First-principles data

VOCl3 (P4_2/mnm, no. 136), pressurized to 1.5 GPa by rev-vdW-DF2 → mean electron effective mass 1.45 electron masses
fluorite CdF2 (Fm-3m), on the lattice of CaF2 by r²SCAN+D3(BJ) → mean electron effective mass 0.40 electron masses [observed: unstrained CdF2 (Fm-3m): electron mass = 0.4 m_e]
Sr2HfTiO6 (P4/mmm, no. 123) by DFT (PBEsol) (remark: doubtful) → mean electron effective mass 0.64 electron masses
ordered W0.5Mo0.5O2 (Cm, no. 8) by r²SCAN+rVV10 (remark: doubtful) → mean electron effective mass 0.64 electron masses